DFT results

Task: estimate the r2SCAN result for KCo2As2 (space group I4/mmm).
Answer: theoretical density 5.33 g cm⁻³, decomposition energy (negative if stable) -53 meV/atom, E_coh 3.58 eV/atom and total DOS at the Fermi energy 0.36 per eV per atom

Q: What does r2SCAN give for AgIn3 (space group Pm-3m)?
A: The total magnetic moment per atom is 0.00 Bohr magnetons per atom.